Calculated properties

Within r2SCAN, Zr$_3$CuAuIn (Pmma) (2 + 2 superlattice) is found to have an average nearest-neighbor distance around Cu (CN = 12) of 2.952 Å. Within r2SCAN, Ni4CuAgPb2 (P21/m) (2 + 2 superlattice) is found to have an average nearest-neighbor distance around Cu (CN = 12) of 2.726 Å and an average nearest-neighbor distance around Ag (CN = 12) of 2.835 Å. Cu$_3$Ag$_3$Sn$_2$ (P2$_1$/m) (2 + 2 superlattice) was studied in r2SCAN, where its average nearest-neighbor distance around Cu (CN = 12) equals 2.815 Å and its average nearest-neighbor distance around Ag (CN = 12) equals 2.910 Å.